Calculated properties

We ran r2SCAN+U on BiMoO4 (Cmcm, No. 63) and found that its spin polarisation of current is 100 %.